Calculated properties

Sn6Pd4Sr (space group No. 121); r²SCAN; Fermi-level DOS including spin-orbit effects: 0.46 per eV per atom
Al3Cr (space group No. 139); r²SCAN; optical reflectivity R at 450 nm: 57 %; optical reflectivity R at 550 nm: 55 %; optical reflectivity R at 633 nm: 57 %; optical reflectivity R at 650 nm: 57 %
CsI2 (space group No. 139); r2SCAN+rVV10 shifted to the HSE06 gap; refractive index in the long-wavelength limit: 2.34; high-frequency dielectric constant: 5.45; Δn (long-wavelength limit): 1.460; optical anisotropy Δn (589 nm): 4.618; photon energy hν at the 1 per micron onset of direct absorption: 2.14 eV; calculated energy difference ΔE (absorption onset minus band gap): 0.03 eV
BaAgAuSn2 (space group I-4m2); r²SCAN; (ρλ)_max (worst transport axis): 18.3 ×10⁻¹⁶ Ω m²
Eu4Na5Si4O16F (space group No. 82); r²SCAN; elastic constant C16: -2.0 GPa
Al2Au4Y3 (space group No. 38); r²SCAN; average volume per atom: 21.0 Å³ per atom
Cu2(CH4N2S)(CN)2 (space group No. 4); r²SCAN; E above hull: 170 meV per atom; cohesive energy (E_coh): 4.46 eV atom⁻¹; D_calc: 2.50 g/cc
AmAtF (space group P4/nmm); r2SCAN+rVV10; main component Vzz of the EFG tensor at At: -4.05 ×10²¹ V/m²; EFG asymmetry (At): 0.01; main component Vzz of the EFG tensor at F: -0.33 ×10²¹ V/m²; EFG asymmetry (F): 0.10
C3H10Mn2N2Se2 (space group No. 36); r2SCAN+rVV10; mean Bader basin volume V_Bader of N: 13.6 Å^3; mean Bader basin volume V_Bader of H: 6.2 Å^3; mean Bader basin volume V_Bader of Mn: 14.5 Å^3; mean Bader basin volume V_Bader of C: 8.1 Å^3; mean Bader basin volume V_Bader of Se: 36.0 Å^3
AuPdSe2 (space group No. 166); r²SCAN; optical reflectivity R at 450 nm: 45 %; optical reflectivity R at 550 nm: 46 %; optical reflectivity R at 633 nm: 46 %; optical reflectivity R at 650 nm: 46 %
MnP4O12 (space group No. 4); r2SCAN+U; magnetic moment: 0.18 μ_B/atom
Ir2Mg2B (space group No. 71); r²SCAN; mean imaginary part of the interband dielectric function from 800 to 2500 nm: 13